DFT results

According to MACE-MPA-0 (machine-learned potential), C in Fd-3m (-3% uniaxial strain along [001]) (remark: without LO-TO splitting) has a highest-frequency Γ mode without LO–TO splitting of 1212 cm-1. Experiment gives unstrained C (diamond, Fd-3m) a highest zone-centre phonon of 1332 cm⁻¹ (single crystal, T2g, Raman).
At the r²SCAN level, a sheet of InS (remark: without LO-TO splitting) shows a highest-frequency Γ mode without LO–TO splitting of 293 cm-1.